Calculated properties

Task: estimate the transition-state theory on optB88-vdW//r2SCAN+rVV10 result for the reaction [C4H9O3P]H* + Ru(EtCp)2 → [C4H9O3P]Ru(EtCp)* + EtCpH (Ru(EtCp)2 = bis(ethylcyclopentadienyl)ruthenium) at a full inhibitor layer of butylphosphonic acid (bound by BuPO3H2 + OH* → PC4H10O3* + H2O; 5.4 per nm²), less one molecule per cell, on a-Al2O3 (7.2 OH/nm²) (10 Pa gas pressure, 1.11 nm² cell) (remark: not checked against measurements; one patch of a glass that a learned potential made; the reference layer relaxed to a lower form; the slab has a lower form; with estimated vibrations).
Answer: log10 of the net turnover frequency in s⁻¹ at 150 °C, neglecting competing reactions -15.8, log10 of the net turnover frequency in s⁻¹ at 250 °C, neglecting competing reactions -13.2 and log10 of the net turnover frequency in s⁻¹ at 350 °C, neglecting competing reactions -11.5

Q: What does transition-state theory on rev-vdW-DF2//r2SCAN+rVV10 give for the reaction NH2* + Hacac → acac* + NH3 (Hacac = acetylacetone (enol)) on a-Si3N4 with an areal density of 4.3 per nm² for NH2 and 4.3 per nm² for NH (10 Pa gas pressure, 1.16 nm² cell) (remark: this method missed its lab check on sticking probabilities; a higher saddle may lie on the way; an upper limit; its edge-sharing tetrahedra may be unusually reactive; one patch of a glass that a learned potential made; the slab has a lower form)?
A: The log10 of the net turnover frequency in s⁻¹ at 150 °C, neglecting competing reactions is -4.7, the log10 of the net turnover frequency in s⁻¹ at 250 °C, neglecting competing reactions is -4.2, the log10 of the net turnover frequency in s⁻¹ at 350 °C, neglecting competing reactions is -3.7 and the log10 of the net turnover frequency in s⁻¹ at 450 °C, neglecting competing reactions is -3.4.

Task: estimate the transition-state theory on ωB97M-V//r2SCAN+rVV10 result for the reaction Ru(CO)3(tmm·H)* + H2 → RuH(CO)3* + tmm·H2 on OH-terminated a-SiO2 (4.1 groups/nm²) following O–H* + Ru(tmm)(CO)3(g) → O–Ru(CO)3(tmm·H)* (10 Pa gas pressure, 1.45 nm² cell) (remark: not checked against measurements; one patch of a glass that a learned potential made; the slab has a lower form).
Answer: log10 of the net turnover frequency in s⁻¹ at 150 °C, neglecting competing reactions -10.3, log10 of the net turnover frequency in s⁻¹ at 250 °C, neglecting competing reactions -7.6, log10 of the net turnover frequency in s⁻¹ at 350 °C, neglecting competing reactions -5.8 and log10 of the net turnover frequency in s⁻¹ at 450 °C, neglecting competing reactions -4.5

Task: estimate the transition-state theory on optB88-vdW//r2SCAN+rVV10 result for the reaction Ru(EtCp)2 → C14H17Ru* + H* (by C-H scission; Ru(EtCp)2 = bis(ethylcyclopentadienyl)ruthenium) at a full inhibitor layer of aniline (bound by aniline → C6H6N* + ½ H2; 1.9 per nm²) on bare Ru(0001) surface (10 Pa gas pressure, 1.57 nm² cell) (remark: not checked against measurements; assumes that the H is carried off; with estimated vibrations).
Answer: log10 of the net turnover frequency in s⁻¹ at 150 °C, neglecting competing reactions 4.2, log10 of the net turnover frequency in s⁻¹ at 250 °C, neglecting competing reactions 4.1 and log10 of the net turnover frequency in s⁻¹ at 350 °C, neglecting competing reactions 4.1

Task: estimate the transition-state theory on HSE06-D3(BJ)//r2SCAN+rVV10 result for the reaction [C4H9S]* + HfCp(NMe2)3 → NMe2* + [C4H9S]Hf(C5H5)(NMe2)2 (HfCp(NMe2)3 = (cyclopentadienyl)tris(dimethylamido)hafnium) at a full inhibitor layer of butanethiol (bound by BuSH + OH* → C4H9S* + H2O; 3.3 per nm²) on a-HfO2 (6.7 OH/nm²) (10 Pa gas pressure, 1.19 nm² cell) (remark: not checked against measurements; from a constrained structure, not a true saddle; one patch of a glass that a learned potential made; with estimated vibrations).
Answer: log10 of the net turnover frequency in s⁻¹ at 150 °C, neglecting competing reactions -11.3, log10 of the net turnover frequency in s⁻¹ at 250 °C, neglecting competing reactions -9.8 and log10 of the net turnover frequency in s⁻¹ at 350 °C, neglecting competing reactions -8.8

Task: estimate the transition-state theory on optB88-vdW//r2SCAN+rVV10 result for the reaction Ru(dmbd)(CO)3 → Ru(CO)3* + dmbd* (Ru(dmbd)(CO)3 = tricarbonyl(2,3-dimethylbutadiene)ruthenium) at a full inhibitor layer of butylphosphonic acid (bound by BuPO3H2 → PC4H10O3* + ½ H2; 5.4 per nm²) on bare Cu(111) surface (10 Pa gas pressure, 1.48 nm² cell) (remark: not checked against measurements; a surface atom is drawn up, over an unknown barrier; from a constrained structure, not a true saddle; its electronic state is in doubt; the final products' energy is unknown; the top may be a constrained point on the way into the layer; with estimated vibrations).
Answer: log10 of the net turnover frequency in s⁻¹ at 150 °C, neglecting competing reactions -39.4, log10 of the net turnover frequency in s⁻¹ at 250 °C, neglecting competing reactions -32.6 and log10 of the net turnover frequency in s⁻¹ at 350 °C, neglecting competing reactions -27.9

Task: estimate the transition-state theory on optB88-vdW//r2SCAN+rVV10 result for the reaction Ru(EtCp)2 → C14H17Ru* + H* (by C-H scission; Ru(EtCp)2 = bis(ethylcyclopentadienyl)ruthenium) at a full inhibitor layer of butanal (bound by butanal → C4H7O* + ½ H2; 4.0 per nm²), less one molecule per cell, on bare W(110) (1.48 nm² cell, gas at 10 Pa) (remark: not checked against measurements; assumes that the H is carried off; with estimated vibrations).
Answer: log10 of the net turnover frequency in s⁻¹ at 150 °C, neglecting competing reactions 3.7, log10 of the net turnover frequency in s⁻¹ at 250 °C, neglecting competing reactions 2.8 and log10 of the net turnover frequency in s⁻¹ at 350 °C, neglecting competing reactions 2.1